At the PET-MAD-S 1.6 (machine-learned potential) level, K5CsH4F2 (C2/m) shows a shear modulus (VRH average) of 12.35 GPa, an E_VRH of 30.32 GPa, a frequency of the highest optical mode at Γ in the computed cell of 797.7 cm^-1, a ΔH_mix relative to K3H2F (Immm) and Cs3H2F (Immm) of 16.39 meV/atom, an isotropic Poisson ratio (VRH) of 0.228 and a longitudinal sound velocity vl (polycrystalline) of 3.904 km s⁻¹.

At the DFT (r2SCAN) level, magnesium sulfide (MgS) (P42/mnm) shows a shear modulus (VRH average) of 14.91 GPa, an E_VRH of 41.06 GPa, a single-crystal elastic constant C11 of 59.82 GPa, a single-crystal elastic constant C12 of 49.11 GPa, a single-crystal elastic constant C13 of 49.19 GPa and a single-crystal elastic constant C33 of 101.6 GPa.

At the SevenNet-0 (machine-learned potential) level, MnFeCo6Ni6 (P-6) shows a shear modulus (VRH average) of 68.25 GPa, an E_VRH of 178.7 GPa, a frequency of the highest optical mode at Γ in the computed cell of 316.4 cm^-1, a ΔH_mix relative to FeCo3Ni3 (P63/m) and MnCo3Ni3 (P63/m) of 13.06 meV/atom, an isotropic Poisson ratio (VRH) of 0.309 and a longitudinal sound velocity vl (polycrystalline) of 5.285 km s⁻¹.

According to SevenNet-0 (machine-learned potential), NiCoZn2Mg4F16 (P-1) has a shear modulus (VRH average) of 36.08 GPa, an E_VRH of 94.81 GPa, a frequency of the highest optical mode at Γ in the computed cell of 464.1 cm^-1, a ΔH_mix relative to Mg2ZnCoF8 (P-1) and Mg2ZnNiF8 (P-1) of -0.817 meV/atom, an isotropic Poisson ratio (VRH) of 0.314 and a longitudinal sound velocity vl (polycrystalline) of 5.875 km s⁻¹.

According to rev-vdW-DF2, Bi2Te2Se (C2/m) has a shear modulus (VRH average) of 19.84 GPa, an E_VRH of 49.32 GPa and an isotropic Poisson ratio (VRH) of 0.243.

At the DFT (r2SCAN) level, Nb3Se12I (P4/mnc) shows a shear modulus (VRH average) of 6.19 GPa, an E_VRH of 16.70 GPa, a single-crystal elastic constant C11 of 22.86 GPa, a single-crystal elastic constant C12 of 11.46 GPa, a single-crystal elastic constant C13 of 5.24 GPa and a single-crystal elastic constant C33 of 100.5 GPa.

At the EAM (force field) level, AgCu2Co7 (Amm2) shows a shear modulus (VRH average) of 50.08 GPa, an E_VRH of 135.6 GPa, a frequency of the highest optical mode at Γ in the computed cell of 296.0 cm^-1, a ΔH_mix relative to Co7Ag3 (Amm2) and Co7Cu3 (Amm2) of 4.936 meV/atom, an isotropic Poisson ratio (VRH) of 0.354 and a longitudinal sound velocity vl (polycrystalline) of 4.963 km s⁻¹.

According to PET-OMAD-S (machine-learned potential), BiHf2Sc2As (Imma) has a shear modulus (VRH average) of 30.07 GPa, an E_VRH of 81.27 GPa, a frequency of the highest optical mode at Γ in the computed cell of 234.2 cm^-1, a ΔH_mix relative to ScHfBi (P4/nmm) and ScHfAs (P4/nmm) of 44.63 meV/atom, an isotropic Poisson ratio (VRH) of 0.351 and a longitudinal sound velocity vl (polycrystalline) of 3.732 km s⁻¹.

According to DFT (r2SCAN), AlAuTi (F-43m) has a shear modulus (VRH average) of 61.49 GPa, an E_VRH of 159.5 GPa, a single-crystal elastic constant C11 of 189.1 GPa, a single-crystal elastic constant C12 of 101.7 GPa, a single-crystal elastic constant C44 of 77.30 GPa and an isotropic Poisson ratio (VRH) of 0.297.

At the PET-MAD-S 1.6 (machine-learned potential) level, Y2Zn6Ge3 (P-62m) shows a shear modulus (VRH average) of 40.65 GPa, an E_VRH of 105.4 GPa, a single-crystal elastic constant C11 of 143.8 GPa, a single-crystal elastic constant C12 of 66.11 GPa, a single-crystal elastic constant C13 of 50.61 GPa and a single-crystal elastic constant C33 of 153.7 GPa.

According to PET-OMAD-S (machine-learned potential), NbRbI2Cl4 (P-1) has a shear modulus (VRH average) of 3.36 GPa, an E_VRH of 8.71 GPa, a frequency of the highest optical mode at Γ in the computed cell of 329.8 cm^-1, an isotropic Poisson ratio (VRH) of 0.297, a longitudinal sound velocity vl (polycrystalline) of 1.802 km s⁻¹ and a speed of sound (shear waves, polycrystal) of 0.968 km s⁻¹.

According to PET-MAD-S 1.6 (machine-learned potential), AlAg2BaSe4 (I222) (remark: doubtful) has a shear modulus (VRH average) of 17.83 GPa, an E_VRH of 47.34 GPa, an isotropic Poisson ratio (VRH) of 0.327, a longitudinal sound velocity vl (polycrystalline) of 3.542 km s⁻¹, a speed of sound (shear waves, polycrystal) of 1.795 km s⁻¹ and an elastic Debye temperature θD of 202.0 K.